Calculated properties

Crystal	Symmetry	Case	Functional	Remark	Formation energy [eV]
AgCa$_2$TeO$_6$	P1	neutral Te$_\text{Ca}$ center (site 1 of 2), pure-element reservoirs, 30-atom supercell	r2SCAN	doubtful: it includes the strain energy of another functional's geometry	4.65
TiMo3S2Se6	P3m1	neutral S vacancy (site 1 of 2), 48-atom cell, from the pure elements	rVV10	-	3.40
Ge$_4$Si$_{11}$C	Cm	neutral C$_\text{Si}$ center (site 11 of 11), pure-element reservoirs, 32-atom supercell	LDA	doubtful: it includes the strain energy of another functional's geometry	1.69
Sn$_2$Al$_3$CoLa$_3$	P31m	neutral v$_\text{Sn}$ center, pure-element reservoirs, 27-atom supercell	r2SCAN	-	1.90